Calculated properties

Nb2CoAl4 (Cm), spins alternating (001) planes; r2SCAN+rVV10; calculated band gap 0.0 eV
HfCoSi (Pnma), +1.8% shear strain between [001] and [100]; mBEEF; calculated band gap 0.0 eV
orthorhombic YAlO3, +2% biaxial strain in the (100) plane; r2SCAN; calculated band gap 6.0 eV
Li5NBr2 (Immm), +3% biaxial strain in the (001) plane; HSE06; calculated band gap 3.2 eV